Formula & Space group & Method & Remark & Result \\
\hline
KNiTiS3 & P21/m, No. 11 & HSE06 & - & largest sphere-integrated Ni moment magnitude 0.94 μ_B \\
GdV(PO4)2 & C2, No. 5 & HSE06 & - & largest sphere-integrated Gd moment magnitude 6.89 μ_B; largest sphere-integrated V moment magnitude 1.51 μ_B \\
FeCr(PO4)2 & R3 & HSE06 & - & largest sphere-integrated Fe moment magnitude 4.02 μ_B; largest sphere-integrated Cr moment magnitude 2.54 μ_B \\
quadruple perovskite TmCu3Mn4O12 & Im-3, No. 204 & HSE06 & 4f moments left out & largest sphere-integrated Mn moment magnitude 2.89 μ_B; largest sphere-integrated Cu moment magnitude 0.72 μ_B \\
MnTi(BO3)2 & R-3, No. 148 & HSE06 & - & largest sphere-integrated Mn moment magnitude 4.33 μ_B \\
Sr6Co3ScO12 & P1 & HSE06 & - & largest sphere-integrated Co moment magnitude 3.03 μ_B; largest sphere-integrated O moment magnitude 0.15 μ_B \\
NaBa3FeO6 & R-3c, No. 167 & HSE06 & - & largest sphere-integrated Fe moment magnitude 2.87 μ_B \\
Tl3In3CrBr8 & C2/m, No. 12 & HSE06 & - & largest sphere-integrated Cr moment magnitude 3.60 μ_B \\
MoSeCl3 & C2/c, No. 15 & HSE06 & - & largest sphere-integrated Mo moment magnitude 1.24 μ_B \\
KMnGa2(PO4)3·2H2O & C2/c, No. 15 & HSE06 & - & largest sphere-integrated Mn moment magnitude 4.19 μ_B \\
heptascandium decachloride & C2/m, No. 12 & HSE06 & - & largest sphere-integrated Sc moment magnitude 0.30 μ_B \\
molybdenum(III) oxide & R-3c, No. 167 & HSE06 & - & largest sphere-integrated Mo moment magnitude 1.60 μ_B \\
RbKFeO3 & P-1, No. 2 & HSE06 & - & largest sphere-integrated Fe moment magnitude 3.12 μ_B; largest sphere-integrated O moment magnitude 0.19 μ_B \\
potassium nickel trichloride & P63/mmc, No. 194 & HSE06 & - & largest sphere-integrated Ni moment magnitude 1.68 μ_B \\
Tl2UI4Br2 & C2/m & HSE06 & - & largest sphere-integrated U moment magnitude 1.95 μ_B \\
Ba2ScMoO6 & I4/mmm & HSE06 & - & largest sphere-integrated Mo moment magnitude 0.49 μ_B \\
SrCaCrNbO6 & Pc, No. 7 & HSE06 & - & largest sphere-integrated Cr moment magnitude 2.42 μ_B \\
AcUZrO6 & P-31c, No. 163 & HSE06 & - & largest sphere-integrated U moment magnitude 0.88 μ_B \\
Mn3(SeO3)4 & P-1, No. 2 & HSE06 & - & largest sphere-integrated Mn moment magnitude 4.20 μ_B \\
SrLaCuGaO5 & Cm, No. 8 & HSE06 & - & largest sphere-integrated Cu moment magnitude 0.68 μ_B \\
C12H20Ca2CuN6O22 & P-1 & HSE06 & - & largest sphere-integrated Cu moment magnitude 0.75 μ_B \\
Cr3(P2O7)2 & P-1, No. 2 & HSE06 & - & largest sphere-integrated Cr moment magnitude 3.24 μ_B \\
CsFeSbF6 & P1, No. 1 & HSE06 & - & largest sphere-integrated Fe moment magnitude 3.37 μ_B \\
C7H10CoN2O11 & P-1 & HSE06 & - & largest sphere-integrated Co moment magnitude 2.65 μ_B \\